| crystal | space group | case | method | remark | defect formation enthalpy ΔH$_f$ [eV] |
|---|---|---|---|---|---|
| In$_6$P$_3$As$_2$Sb | No. 115 | neutral antisite As on the In sublattice (site 1 of 3), 24-atom cell, from the pure elements | PET-OMAD-S (machine-learned potential) | - | 1.67 |
| Nb$_2$S$_3$Se | No. 187 | neutral Nb vacancy defect (site 1 of 3), 36-atom cell, from the pure elements | PBE+D3(BJ) | - | 4.52 |
| GeBiSbTe₄ | No. 160 | neutral interstitial Ge, pure-element reservoirs, 28-atom supercell | LDA | doubtful: it includes the strain energy of another functional's geometry | 1.11 |
| InGa$_2$AlO$_6$ (indium gallium aluminum oxide) | No. 146 | neutral antisite Al on the In sublattice, 40-atom cell, from the pure elements | LDA | doubtful: it includes the strain energy of another functional's geometry | -3.32 |
| MgSiO3 | C2/m | neutral O vacancy (next to 1 Mg and 2 Si), 30-atom cell, from the pure elements | GGA-PBEsol | - | 6.59 |
| In3Ga2P3As2 | Cm | neutral In vacancy (next to 4 P), 30-atom cell, from the pure elements | PET-OMat-S (machine-learned potential) | - | 3.74 |
| MgZn$_2$Te$_3$ (magnesium zinc telluride) | No. 25 | neutral Zn self-interstitial, 24-atom cell, from the pure elements | r2SCAN+D3(BJ)-ATM | doubtful: it includes the strain energy of another functional's geometry | 1.84 |
| InGa$_2$As$_3$ (indium gallium arsenide) | No. 8 | neutral In vacancy defect, under +0.8% of biaxial strain in the (10-10) plane ({211} on the underlying cubic axes), 24-atom cell, from the pure elements | r²SCAN | doubtful: it includes the strain energy of another functional's geometry | 3.23 |
| Hf$_3$ZrNb$_4$N$_8$ (hafnium zirconium niobium nitride) | No. 187 | neutral N vacancy defect (next to 3 Hf and 3 Nb), 32-atom cell, from the pure elements | WC | doubtful: it includes the strain energy of another functional's geometry | 3.73 |
| MgZn3O4 | P3m1 | neutral Zn-on-Mg antisite, 32-atom cell, from the pure elements | BLYP | doubtful: it includes the strain energy of another functional's geometry | 2.77 |
| PtPdTe$_4$ (platinum palladium telluride) | No. 14 | neutral Pd vacancy defect, 24-atom cell, from the pure elements | rVV10 | doubtful | 0.78 |
| Ti$_5$CN$_4$ | No. 166 | neutral N vacancy defect (site 2 of 2), 40-atom cell, from the pure elements | GGA-PBEsol | - | 2.84 |
| HfPtSi | Pnma | neutral Pt-on-Si antisite, 24-atom cell, from the pure elements | GGA-PBE | - | 1.25 |
| In$_3$GaSe$_4$ (indium gallium selenide) | No. 156 | neutral antisite In on the Ga sublattice (site 2 of 2), 48-atom cell, from the pure elements | PBE+D4 | doubtful: it includes the strain energy of another functional's geometry | -0.05 |
| Ga$_2$NP | No. 156 | neutral N vacancy defect (site 1 of 3), 36-atom cell, from the pure elements | revPBE+D3(BJ) | doubtful: it includes the strain energy of another functional's geometry | 3.22 |
| vacancy-ordered double perovskite Cs$_2$HfI$_6$ | - | neutral Hf vacancy defect, 36-atom cell, from the pure elements | revPBE | doubtful: it includes the strain energy of another functional's geometry | 7.52 |
| YSc$_2$InN$_4$ (yttrium scandium indium nitride) | No. 99 | neutral N vacancy defect (next to 1 In, 1 Sc and 4 Y), 32-atom cell, from the pure elements | MACE-MPA-0+D3(BJ) (machine-learned potential) | - | 2.81 |
| SnGe$_7$Si$_2$ | No. 8 | neutral antisite Ge on the Si sublattice (next to 3 Ge and 1 Sn), 40-atom cell, from the pure elements | r²SCAN | - | -0.13 |
| LiInO$_2$ (lithium indium oxide) | No. 129 | neutral antisite Li on the In sublattice, under +1.5% of biaxial strain in the (001) plane (on the ordered crystal's own axes), 32-atom cell, from the pure elements | PBEsol+D3 | doubtful: it includes the strain energy of another functional's geometry | 2.78 |
| Sb$_4$S$_3$Se$_3$ | No. 6 | neutral S self-interstitial, 40-atom cell, from the pure elements | r2SCAN+rVV10 | doubtful: it includes the strain energy of another functional's geometry | 0.79 |
| BiSb3Se3Te3 | P1 | neutral Sb vacancy (next to 4 Se and 2 Te), 30-atom cell, from the pure elements | r2SCAN+D3(BJ) | doubtful | 1.28 |
| Sc$_3$AlN$_4$ (scandium aluminum nitride) | No. 166 | neutral N vacancy defect (next to 6 Sc), 32-atom cell, from the pure elements | GGA-PBEsol | - | 3.88 |
| Ca$_3$SnSe$_4$ (calcium tin selenide) | No. 47 | neutral antisite Sn on the Se sublattice (site 3 of 3), 32-atom cell, from the pure elements | GGA-PBEsol | - | 3.83 |
| TaWMoP$_3$ (tantalum tungsten molybdenum phosphide) | No. 38 | neutral P vacancy defect (next to 2 Mo and 4 Ta), 30-atom cell, from the pure elements | GGA-PBEsol | - | 3.61 |
| TaMo$_2$CrN$_4$ (tantalum molybdenum chromium nitride) | No. 187 | neutral Cr vacancy defect, 32-atom cell, from the pure elements | GGA-PBEsol | - | 2.06 |
| V$_6$O$_7$F$_5$ | No. 38 | neutral interstitial C atom, 36-atom cell, from the pure elements | GGA-PBEsol | - | 3.87 |
| CSi$_3$ | No. 156 | neutral Si vacancy defect (next to 1 C), 36-atom cell, Si-rich | PET-MAD-S 1.6 (machine-learned potential) | - | -0.51 |
| NbW3S7Se | P3m1 | neutral S vacancy (site 5 of 7), 36-atom cell, from the pure elements | GGA-PBE | doubtful: it includes the strain energy of another functional's geometry | 3.13 |
| α-quartz GeO$_2$ | - | neutral O vacancy defect, 27-atom cell, Ge-rich | GGA-PBEsol | - | 0.65 |
| In$_4$As$_3$Sb | No. 8 | neutral antisite Sb on the As sublattice (site 2 of 4), 32-atom cell, from the pure elements | GGA-PBEsol | - | 0.36 |
| CdZn$_4$S$_4$Se | No. 8 | neutral S vacancy defect (site 1 of 4), 30-atom cell, from the pure elements | PET-OMat-S (machine-learned potential) | - | 3.60 |
| GeSi$_2$N$_4$ | No. 122 | neutral N vacancy defect, 28-atom cell, from the pure elements | MACE-MPA-0 (machine-learned potential) | - | 3.38 |